Calculations on HfTa2MoC4 (R3m, no. 160) (uniaxially strained by +3% along [1-100]) with DFT-r2SCAN yield a mean transverse strain ε_trans of -0.688 %.

With PET-OMat-S (machine-learned potential), we obtain for TaW2N3 (I4/mmm) a cell volume per atom of 10.9 A^3/atom.

With PET-OMAD-S (machine-learned potential), we obtain for Al4N2PAs (I-42m, no. 121) a cell volume per atom of 15.2 A^3/atom.

With MACE-MPA-0+D3(BJ) (machine-learned potential), we obtain for TiSiO4 (I-4, no. 82) a formation energy of -3.00 eV atom⁻¹.

With PET-OMat-S (machine-learned potential), we obtain for Ca2Ti2MnO8 (C2/m, no. 12) (+1% equibiaxial strain in (001)) a softest optical mode frequency at q = 0 (negative if unstable) of 70.23 cm⁻¹.

Calculations on Mn2IrPd (C2/m, no. 12) (+2% equibiaxial strain in (001)) with TPSS yield a net magnetic moment μ of 0.00 μ_B/atom.

With revTPSS, we obtain for Pb6SSe5 (Cm, no. 8) a conduction-band effective mass of 0.25 mₑ.

Calculations on In2PAs (Pmn21) with PBEsol+D3(BJ) yield a formation energy of -0.14 eV atom⁻¹.

Calculations on antifluorite Mg2Sn (Fm-3m) (at 0.5 GPa) with MACE-MPA-0 (machine-learned potential) yield a softest optical mode frequency at q = 0 (negative if unstable) of 193.8 cm⁻¹.

Calculations on a 2D sheet of HfSn2S4Se2 (in-plane ε_xx = ε_yy = -1.2%) with DFT-PBE (remark: doubtful) yield an electron affinity χ of 5.64 eV.

Calculations on Mo2Ni6P3 (Pmmn) with DFT-PBE yield a largest local magnetic moment (spin contribution) of 0.000 μ_B.

Calculations on BiVO4 (P-4m2, no. 115) with rev-vdW-DF2 yield a computed E_g of 0.00 eV.